With transition-state theory on r2SCAN+rVV10, we obtain for a single palladium atom on the (110) face of copper (remark: this method missed its lab check on barriers; the prefactor is assumed, and may be tenfold off) a site-exchange rate per path with a top-layer atom, 25 °C of 320000 s⁻¹, a site-exchange rate per path with a top-layer atom, 100 °C of 7.4e+06 s⁻¹, a site-exchange rate per path with a top-layer atom, 250 °C of 2.7e+08 s⁻¹ and a site-exchange rate per path with a top-layer atom, 400 °C of 2e+09 s⁻¹.

Calculations on a single adatom of Co on Al(111) with one quarter of its top-layer sites taken by Ru with transition-state theory on PBEsol (remark: not checked against measurements; a lower site may have been missed; the adatom is metastable, as it's lower once it enters or rearranges the surface; functionals disagree on its spin; the added element's arrangement is assumed; the prefactor is assumed, and may be tenfold off) yield a site-exchange rate per path with a top-layer atom, 25 °C of 4e+08 s⁻¹, a site-exchange rate per path with a top-layer atom, 100 °C of 3.5e+09 s⁻¹, a site-exchange rate per path with a top-layer atom, 250 °C of 4.4e+10 s⁻¹ and a site-exchange rate per path with a top-layer atom, 400 °C of 2e+11 s⁻¹.